Ga5PdCo4 (space group P4/mmm) was studied in r2SCAN, where its electrons per atom (filled shells, Co 3d) equals 8.0, its band centre from the Fermi level (filled shells, Co 3d) equals -1.85 eV, its electrons per atom (filled shells, Pd 4d) equals 9.3, its band centre from the Fermi level (filled shells, Pd 4d) equals -3.88 eV, its electrons per atom (filled shells, Ga 4s) equals 1.0 and its band centre from the Fermi level (filled shells, Ga 4s) equals -7.84 eV.
Within r2SCAN, Sn3Au4Sr2Sb (space group P-4m2) is found to have a width of hyperbolic range of 0.00 eV and a mean interband ε2 from 800 to 2500 nm of 36.
Within r2SCAN, Ga3Mg6Ba2 (space group P-62m) is found to have a mean Bader basin volume (Ba) of 30.4 Å³, a mean Bader basin volume (Mg) of 14.9 Å³ and a mean Bader basin volume (Ga) of 51.1 Å³.
Within HSE06, NiGdO2 (space group C2/m) is found to have a sizes of the largest moments within atomic spheres (Gd) of 6.87 μB and a sizes of the largest moments within atomic spheres (Ni) of 0.96 μB.
Within r2SCAN, MgRb2H3F (space group Immm) is found to have a volume of 17 Å³/atom.
Cu2Ga2SeS3 (space group C2) was studied in r2SCAN, where its electron density of states mass equals 0.16 m_e, its effective density of conduction states at 300 K equals 1.6e+18 per cm³, its distance to the next conduction band equals 1.14 eV, its hole mass equals 0.75 m_e, its hole density of states mass equals 0.87 m_e and its effective density of valence states at 300 K equals 2e+19 per cm³.
Ir5Ti4Y (space group P4/mmm) was studied in r2SCAN, where its net spin moment (with spin-orbit coupling) equals 0.62 μB per formula unit.
Y8P3NSe3 (space group R-3m) was studied in r2SCAN, where its mean Bader charge (Y) equals 1.67 e, its mean Bader charge (P) equals -2.16 e, its mean Bader charge (N) equals -2.06 e and its mean Bader charge (Se) equals -1.61 e.
Within r2SCAN + spin-orbit coupling, MnBa2PoO6 (space group Fm-3m) is found to have a magnetic anisotropy constant of 0.42 MJ/m³ and a magnetic anisotropy energy of 0.38 meV per magnetic atom.
Ca2BaF7 (space group C2/m) was studied in r2SCAN + spin-orbit coupling, where its magnetic anisotropy constant equals 0.022 MJ/m³, its magnetic anisotropy energy equals 0.020 meV per magnetic atom and its spin magnetisation equals 0.08 T.
Within r2SCAN, Zn4AuNi (space group C2/m) is found to have a reflectance (450 nm) of 61 %, a reflectance (550 nm) of 59 %, a reflectance (633 nm) of 57 % and a reflectance (650 nm) of 57 %.
Within r2SCAN, BaPdWO6 (space group P312) is found to have a bulk over shear modulus of 2.65, a longitudinal sound speed of 4.78 km/s, a transverse sound speed of 2.40 km/s, a mean sound speed of 2.69 km/s, a Debye temperature of 323 K and a minimum lattice thermal conductivity of 0.87 W/(m K).
Within r2SCAN+U, CaTiSnP3O12 (space group R3c) is found to have an electrons per atom (filled shells, Ti 3d) of 2.1, a band centre from the valence band top (filled shells, Ti 3d) of -3.46 eV, an electrons per atom (filled shells, Sn 5s) of 0.6, a band centre from the valence band top (filled shells, Sn 5s) of -11.08 eV, an electrons per atom (filled shells, Sn 5p) of 0.9 and a band centre from the valence band top (filled shells, Sn 5p) of -8.45 eV.
Ti2Eu3O5 (space group Immm) was studied in r2SCAN+U, where its site moments (Ti) equals 0.28 μB.
Within r2SCAN, PtCoTi2 (space group P4/mmm) is found to have a mean Bader charge (Ti) of 1.36 e, a mean Bader charge (Co) of -1.31 e and a mean Bader charge (Pt) of -1.41 e.
Within r2SCAN, Y2Pt6GaB (space group R-3m) is found to have an interband ε2 (0.5 eV) of 35, an interband ε2 (0.75 eV) of 35, an interband ε2 (1 eV) of 34, an interband ε2 (1.25 eV) of 33, an interband ε2 (1.5 eV) of 29 and an interband ε2 (2 eV) of 23.